Simulation summary

We ran scalar-relativistic r2SCAN on the hydrogen–vanadium neutral-atom pair in isolation (pair energy minus the sum of the isolated-atom energies, lowest state found) (remark: not checked against measurements; r2SCAN's free V atom has a configuration that isn't the lowest in CCSD(T)) and found that its interaction energy ΔE_int at 0.35 Å is 179.4 eV, its interaction energy ΔE_int at 0.4 Å is 126.7 eV, its interaction energy ΔE_int at 0.45 Å is 91.07 eV, its interaction energy ΔE_int at 0.5 Å is 66.63 eV, its interaction energy ΔE_int at 0.6 Å is 37.38 eV and its interaction energy ΔE_int at 0.7 Å is 21.89 eV.

We ran scalar-relativistic LDA on the antimony–lanthanum neutral-atom pair in isolation (pair energy minus the sum of the isolated-atom energies, lowest state found) (remark: not checked against measurements) and found that its interaction energy ΔE_int at 0.8 Å is 761.9 eV, its interaction energy ΔE_int at 0.9 Å is 484.4 eV, its interaction energy ΔE_int at 1 Å is 312.8 eV, its interaction energy ΔE_int at 1.1 Å is 207.5 eV, its interaction energy ΔE_int at 1.2 Å is 141.5 eV and its interaction energy ΔE_int at 1.3 Å is 97.90 eV.

We ran scalar-relativistic Hartree-Fock on the cobalt–antimony neutral-atom pair in isolation (pair energy minus the sum of the isolated-atom energies, lowest state found) (remark: not checked against measurements) and found that its interaction energy ΔE_int at 0.3 Å is 8613.9 eV, its interaction energy ΔE_int at 0.35 Å is 5812.7 eV, its interaction energy ΔE_int at 0.4 Å is 4061.7 eV, its interaction energy ΔE_int at 0.45 Å is 2933.2 eV, its interaction energy ΔE_int at 0.5 Å is 2108.2 eV and its interaction energy ΔE_int at 0.6 Å is 1123.4 eV.

We ran scalar-relativistic MP2 on an isolated pair of neutral B and Hf atoms (lowest electronic state found, relative to the separate atoms) (remark: not checked against measurements) and found that its interaction energy ΔE_int at 0.15 Å is 10614.6 eV, its interaction energy ΔE_int at 0.2 Å is 5843.0 eV, its interaction energy ΔE_int at 0.25 Å is 3539.4 eV, its interaction energy ΔE_int at 0.35 Å is 1561.9 eV, its interaction energy ΔE_int at 0.4 Å is 1085.0 eV and its interaction energy ΔE_int at 0.45 Å is 770.3 eV.

We ran scalar-relativistic ωB97M-V on the yttrium–iodine neutral-atom pair in isolation (pair energy minus the sum of the isolated-atom energies, lowest state found) (remark: not checked against measurements) and found that its interaction energy ΔE_int at 0.35 Å is 8160.4 eV, its interaction energy ΔE_int at 0.4 Å is 5597.0 eV, its interaction energy ΔE_int at 0.45 Å is 3999.1 eV, its interaction energy ΔE_int at 0.5 Å is 2969.0 eV, its interaction energy ΔE_int at 0.6 Å is 1726.5 eV and its interaction energy ΔE_int at 0.7 Å is 1022.9 eV.

We ran scalar-relativistic r2SCAN on the iron–antimony neutral-atom pair in isolation (pair energy minus the sum of the isolated-atom energies, lowest state found) (remark: not checked against measurements) and found that its interaction energy ΔE_int at 1.3 Å is 42.71 eV, its interaction energy ΔE_int at 1.4 Å is 27.30 eV, its interaction energy ΔE_int at 1.5 Å is 17.19 eV, its interaction energy ΔE_int at 1.6 Å is 10.29 eV, its interaction energy ΔE_int at 1.8 Å is 2.863 eV and its interaction energy ΔE_int at 2 Å is -0.448 eV.

We ran scalar-relativistic PBE0 on the cesium–mercury neutral-atom pair in isolation (pair energy minus the sum of the isolated-atom energies, lowest state found) (remark: not checked against measurements) and found that its interaction energy ΔE_int at 1.5 Å is 48.66 eV, its interaction energy ΔE_int at 1.6 Å is 33.92 eV, its interaction energy ΔE_int at 1.8 Å is 17.12 eV, its interaction energy ΔE_int at 2 Å is 9.081 eV, its interaction energy ΔE_int at 2.2 Å is 5.034 eV and its interaction energy ΔE_int at 2.4 Å is 2.890 eV.

We ran scalar-relativistic ωB97M-V on the sodium–chromium neutral-atom pair in isolation (pair energy minus the sum of the isolated-atom energies, lowest state found) (remark: not checked against measurements) and found that its interaction energy ΔE_int at 1.6 Å is 4.750 eV, its interaction energy ΔE_int at 1.8 Å is 2.053 eV, its interaction energy ΔE_int at 2 Å is 0.637 eV, its interaction energy ΔE_int at 2.2 Å is -0.156 eV, its interaction energy ΔE_int at 2.4 Å is -0.589 eV and its interaction energy ΔE_int at 2.6 Å is -0.792 eV.